First-principles data

Ba3Y2S6 [I4/mmm], +2.25% shear strain between [100] and [001] | GGA-PBE | total energy per atom referenced to zero strain: 0.505 meV/atom | shear component of the stress tensor: 0.237 GPa
TlGaPAs [Pmm2] | GGA-PBE | mean atomic volume: 26.0 Å³ per atom
zinc-blende silicon carbide | PBE0@PBE | calculated electronic band gap: 2.92 eV [experiment: band gap = 2.36 eV (3C, 298 K)]
ordered Al₀.₂₅In₀.₇₅N [Pmm2] | PBE+D3(BJ) | density ρ: 5.831 g/cm3 | ⟨dNN⟩: 1.983 Å | lattice parameter along the a axis: 3.459 Å | b-axis length: 5.709 Å | c: 6.165 Å | mean distance between the indium site and the 3 closest atoms: 2.066 Å